Calculated properties

Si–C scission (cluster: Si(OSiH₃)(OH)₂-CH₃, model for: low-k SiCOH, etchant: aq. HF with H₃O⁺), associative reaction path, 1 M etchant as a preformed complex, 3 added explicit waters / ωB97M-V/C-PCM//B3LYP-D4 (remark: this method missed its lab check; the change with temperature is unreliable) / log10(k_Eyring/s⁻¹) per bond at 80 °C with 1 mol/L pre-associated etchant -12.0
H₃PO₄-mediated aqueous Si-O bond scission in SiH(CH₃)₂-OSiH₃, modelling a silylated oxide or a low-k film, 3 extra explicit H2O, [etchant] = 1 M, direct route, no adduct / LC-ωPBE-D3(BJ)/SMD//B3LYP-D4 (remark: this method missed its lab check; the change with temperature is unreliable) / lg(k/s⁻¹) per bond from Eyring theory at 80 °C and c(etchant) = 1 mol/L -1.5 / lg(k/s⁻¹) per bond from Eyring theory at 160 °C and c(etchant) = 1 mol/L -0.5
aqueous cleavage of the Si-C bond of SiF₃-CH₂F (a cluster model of a low-k film, as made or after a plasma) by F⁻, 3 additional explicit water molecules, 1 M etchant, associative mechanism / r²SCAN-D4/SMD//B3LYP-D4 (remark: this method missed its lab check; the change with temperature is unreliable) / lg(k/s⁻¹) per bond from Eyring theory at 80 °C and c(etchant) = 1 mol/L -3.0
HF-induced splitting of Si(OH)₂F-OSiH₃ (SiO₂ model cluster) at its Si–O bond under aqueous conditions, associative path, 1 extra explicit water, 1 M etchant / LC-ωPBE-D3(BJ)/SMD//B3LYP-D4 (remark: this method missed its lab check; the change with temperature is unreliable) / lg(k/s⁻¹) per bond from Eyring theory at 80 °C and c(etchant) = 1 mol/L 2.5
the aqueous oxidation of the Si-H bond of SiH(SiH3)F-H (a cluster model of silicon) by peracetic acid, 3 further explicit waters, etchant at 1 mol/L, multistep oxidation / ωB97M-V/C-PCM//B3LYP-D4 (remark: this method missed its lab check; the change with temperature is unreliable) / lg(k/s⁻¹) per bond from Eyring theory at 80 °C and c(etchant) = 1 mol/L -2.5
the aqueous cleavage of the Ge-O bond of GeH(SiH3)2-OH (a cluster model of SiGe) by HF with H3O⁺, 3 further explicit waters, etchant at 1 mol/L, its parts already together, associative path / ωB97M-V/C-PCM//B3LYP-D4 (remark: this method missed its lab check; the change with temperature is unreliable; rough, as its top isn't a saddle) / log10(k_Eyring/s⁻¹) per bond at 80 °C with 1 mol/L pre-associated etchant 9.1
cleavage of the Si–N bond of the silicon nitride cluster model SiF₃-NHSiH₃ by NH₃ in aqueous solution, 3 additional explicit water molecules, 1 M etchant, associative mechanism / ωB97M-V/C-PCM//B3LYP-D4 (remark: this method missed its lab check; ωB97M-V's Si-N barriers are far below those from measured etch rates) / lg(k/s⁻¹) per bond from Eyring theory at 25 °C and c(etchant) = 1 mol/L 4.6
H₃PO₄-induced splitting of Sc(OH)F(H₂O)-OSc(OH)₂(H₂O) (Sc₂O₃ model cluster) at its Sc–O bond under aqueous conditions, 3 additional explicit waters, etchant concentration 1 mol/L, via initial coordination of the entering group to the metal / LC-ωPBE-D3(BJ)/SMD//B3LYP-D4 (remark: this method missed its lab check; the change with temperature is unreliable; the metal has fewer neighbors than in many solids, so may react far more easily than its film; the metal may hold too few waters; ωB97M-V's barriers on metals are below measured ones; forms with a further bridge, which can be much lower, were left out) / lg(k/s⁻¹) per bond from Eyring theory at 80 °C and c(etchant) = 1 mol/L 5.3 / lg(k/s⁻¹) per bond from Eyring theory at 160 °C and c(etchant) = 1 mol/L 6.5